DFT results

crystal  system  theory  remark  result
a-SiCN:H with 39 at.% H (modeled as Si36N22C28H54)  reaction Si-H + HF → Si-F + H2 of one molecule with one Si-H bond, one representative scissile bond of 1.49 Å, first coordination shells: 1 H and 3 C around the attacked Si, 1 Si around the leaving H  transition-state theory on r2SCAN+rVV10  not checked against measurements; the glass is a bond-switching model; no tunnelling or back reaction  log10 of the frequency factor in s⁻¹ at 25 °C, zero-point term included 13.8; lg k at 400 °C (rate constant k in s⁻¹, reactant molecule already beside the bond) 1.2; reaction rate per bond at 400 °C in equilibrium with a gas reservoir at 1 bar (log10 of the value in s⁻¹) -2.5; log10 of the frequency factor in s⁻¹ at 400 °C, zero-point term included 13.0; lg k at 900 °C (rate constant k in s⁻¹, reactant molecule already beside the bond) 5.9; reaction rate per bond at 900 °C in equilibrium with a gas reservoir at 1 bar (log10 of the value in s⁻¹) 1.1
phosphosilicate glass (P/Si molar ratio 0.125, simulated as Si32P4O74)  reaction Si-O + HBr → Si-Br + H-O of one molecule with one Si-O bond, at one Si–O–Si linkage of 137°, 1.63 Å breaking bond selected for a low-energy final state, target Si bonded to 4 O, leaving O to 2 Si  transition-state theory on r2SCAN+rVV10  not checked against measurements; the glass is a bond-switching model; rough, as the saddle's unstable mode wasn't resolved; no tunnelling or back reaction  log10 of the frequency factor in s⁻¹ at 25 °C, zero-point term included 9.9; lg k at 400 °C (rate constant k in s⁻¹, reactant molecule already beside the bond) -9.7; reaction rate per bond at 400 °C in equilibrium with a gas reservoir at 1 bar (log10 of the value in s⁻¹) -12.7; log10 of the frequency factor in s⁻¹ at 400 °C, zero-point term included 10.3; lg k at 900 °C (rate constant k in s⁻¹, reactant molecule already beside the bond) -1.1; reaction rate per bond at 900 °C in equilibrium with a gas reservoir at 1 bar (log10 of the value in s⁻¹) -5.2
organosilicate glass (SiCOH) with two methyl groups to three Si (modelled as Si27C18O45H54)  reaction Si-O + H2 → Si-H + H-O of one molecule with one Si-O bond, at one 1.64 Å bond picked for a low transition state, with the attacked Si bonded to 3 O and 1 C, and the leaving O to 2 Si at an angle of 127° to the bond  transition-state theory on r2SCAN+rVV10  not checked against measurements; the glass is a bond-switching model; no tunnelling or back reaction  log10 of the frequency factor in s⁻¹ at 900 °C, zero-point term included 10.8
a-SiCN:H with 21 at.% H (modeled as Si46N32C26H28)  reaction Si-H + H2O → Si-OH + H2 of one molecule with one Si-H bond, Si–H 1.48 Å, one bond taken as typical, target Si bearing 1 H, 1 N and 2 C, outgoing H linked to 1 Si  transition-state theory on r2SCAN+rVV10  not checked against measurements; the glass is a bond-switching model; no tunnelling or back reaction  log10 of the frequency factor in s⁻¹ at 25 °C, zero-point term included 13.2; log10 of the frequency factor in s⁻¹ at 400 °C, zero-point term included 12.2; log10 of the frequency factor in s⁻¹ at 900 °C, zero-point term included 11.8
hydrogenated amorphous silicon carbide (SiC:H) with 42% H (modelled as Si40C44H60)  reaction Si-CH3 + NH3 → Si-NH2 + CH4 of one molecule with one Si-CH3 bond, at one 1.89 Å bond picked as typical, with the attacked Si bonded to 4 C, and the leaving C to 3 H and 1 Si at angles of 111°, 111° and 112° to the bond  transition-state theory on r2SCAN+rVV10  not checked against measurements; the glass is a bond-switching model; no tunnelling or back reaction  log10 of the frequency factor in s⁻¹ at 900 °C, zero-point term included 13.5
organosilicate glass (SiCOH) with 25% of the bridging O atoms replaced by CH2 (Si32C16O48H32 supercell)  reaction Si-O + HCl → Si-Cl + H-O of one molecule with one Si-O bond, for one representative 1.62 Å Si–O bond, attacked Si coordinated by 4 O, leaving O by 2 Si, Si–O–Si angle 144°  transition-state theory on r2SCAN+rVV10  not checked against measurements; the glass is a bond-switching model; the attacked bond doesn't fully break; no tunnelling or back reaction  log10 of the frequency factor in s⁻¹ at 900 °C, zero-point term included 11.6
fluorine-doped silicate glass (SiOF) with 7 at% F (Si36F8O68 supercell)  reaction Si-O + HCl → Si-Cl + H-O of one molecule with one Si-O bond, for one representative 1.62 Å Si–O bond, attacked Si coordinated by 4 O, leaving O by 2 Si, Si–O–Si angle 142°  transition-state theory on r2SCAN+rVV10  not checked against measurements; the glass is a bond-switching model; the highest of 2 saddles; no tunnelling or back reaction  log10 of the frequency factor in s⁻¹ at 25 °C, zero-point term included 11.8; lg k at 400 °C (rate constant k in s⁻¹, reactant molecule already beside the bond) -4.0; reaction rate per bond at 400 °C in equilibrium with a gas reservoir at 1 bar (log10 of the value in s⁻¹) -6.7; log10 of the frequency factor in s⁻¹ at 400 °C, zero-point term included 11.3; lg k at 900 °C (rate constant k in s⁻¹, reactant molecule already beside the bond) 2.4; reaction rate per bond at 900 °C in equilibrium with a gas reservoir at 1 bar (log10 of the value in s⁻¹) -1.5
amorphous SiO2 with one OH group to six Si (modelled as Si36O75H6)  reaction Si-OH + H2 → Si-H + H2O of one molecule with one Si-OH bond, at one 1.62 Å bond picked for a low transition state, with the attacked Si bonded to 4 O, and the leaving O to 1 H and 1 Si at an angle of 118° to the bond  transition-state theory on r2SCAN+rVV10  not checked against measurements; the glass is a bond-switching model; no tunnelling or back reaction  log10 of the frequency factor in s⁻¹ at 900 °C, zero-point term included 11.2
a-Si2N2O  reaction Si-O + H2O → Si-OH + H-O of one molecule with one Si-O bond, for one representative 1.64 Å Si–O bond, attacked Si coordinated by 1 O and 3 N, leaving O by 2 Si, Si–O–Si angle 128°  transition-state theory on r2SCAN+rVV10  not checked against measurements; a learned potential made the glass; the attacked bond doesn't fully break; no tunnelling or back reaction  log10 of the frequency factor in s⁻¹ at 900 °C, zero-point term included 11.8
BSG oxide with a 4:15 B-to-Si atomic ratio (simulation cell Si30B8O72)  reaction Si-O + HF → Si-F + H-O of one molecule with one Si-O bond, for one representative 1.63 Å Si–O bond, attacked Si coordinated by 4 O, leaving O by 2 Si, Si–O–Si angle 126°  transition-state theory on r2SCAN+rVV10  not checked against measurements; the glass is a bond-switching model; the highest of 2 saddles; no tunnelling or back reaction  log10 of the frequency factor in s⁻¹ at 25 °C, zero-point term included 12.7; lg k at 400 °C (rate constant k in s⁻¹, reactant molecule already beside the bond) 2.2; reaction rate per bond at 400 °C in equilibrium with a gas reservoir at 1 bar (log10 of the value in s⁻¹) -1.8; log10 of the frequency factor in s⁻¹ at 400 °C, zero-point term included 12.1; lg k at 900 °C (rate constant k in s⁻¹, reactant molecule already beside the bond) 6.1; reaction rate per bond at 900 °C in equilibrium with a gas reservoir at 1 bar (log10 of the value in s⁻¹) 1.3
Si28B6P4O75 glass (a borophosphosilicate with Si, B and P in the atomic proportions 14:3:2)  reaction Si-O + NH3 → Si-NH2 + H-O of one molecule with one Si-O bond, at one 1.63 Å bond in a linkage with Si–O–P angle 151°, chosen for a low saddle-point energy, nearest neighbours 4 O for the attacked Si and 1 P plus 1 Si for the leaving O  transition-state theory on r2SCAN+rVV10  not checked against measurements; the glass is a bond-switching model; rough, as the saddle's unstable mode wasn't resolved; no tunnelling or back reaction  log10 of the frequency factor in s⁻¹ at 900 °C, zero-point term included 12.8
organosilicate glass (SiCOH) with one methyl group to each Si (modelled as Si22C22O33H66)  reaction Si-O + HCl → Si-Cl + H-O of one molecule with one Si-O bond, at one 1.64 Å bond picked for a low transition state, with the attacked Si bonded to O at 1.61, O at 1.64, O at 1.64 and C at 1.84 Å, and the leaving O to 2 Si at an angle of 127° to the bond  transition-state theory on r2SCAN+rVV10  not checked against measurements; the glass is a bond-switching model; rough, as the saddle's unstable mode wasn't resolved; no tunnelling or back reaction  log10 of the frequency factor in s⁻¹ at 900 °C, zero-point term included 11.4